First-principles data

Within r2SCAN meta-GGA, Bi1 C1 N1 Y3 in P-3m1, trigonal is found to have a N(E_F) of 0.31 per eV per atom. Ag3Au3Zn2 in Cmcm was studied in r2SCAN meta-GGA, where its N(E_F) equals 0.30 per eV per atom. Ag1 Sc1 Y2 in Imm2, orthorhombic was studied in r2SCAN meta-GGA, where its N(E_F) equals 1.32 per eV per atom. Au2 C1 N1 V4 in P-3m1, trigonal was studied in r2SCAN meta-GGA, where its N(E_F) equals 0.59 per eV per atom. Within r²SCAN+U, Mo1 O6 V2 in P42/mnm, tetragonal is found to have a N(E_F) of 0.17 per eV per atom. Within r2SCAN meta-GGA, Mg2NbCo5B2 in P4/mbm is found to have a N(E_F) of 0.30 per eV per atom. Co4 Ge6 La11 in C2/m, monoclinic was studied in r2SCAN meta-GGA, where its N(E_F) equals 0.47 per eV per atom. Cl3 H2 Zr1 in P63/mmc, hexagonal was studied in r²SCAN+rVV10, where its N(E_F) equals 0.069 per eV per atom. Pt5 Rh1 Sn2 in Pbam, orthorhombic was studied in r2SCAN meta-GGA, where its N(E_F) equals 0.53 per eV per atom. Co3 La14 Pt6 in P3m1, trigonal was studied in r2SCAN meta-GGA, where its N(E_F) equals 0.93 per eV per atom. Within r2SCAN meta-GGA, ZrNb3C4 in Cmmm is found to have a N(E_F) of 0.36 per eV per atom. Within r2SCAN meta-GGA, Ga1 Ir1 Sr3 in Pmmn, orthorhombic is found to have a N(E_F) of 0.61 per eV per atom.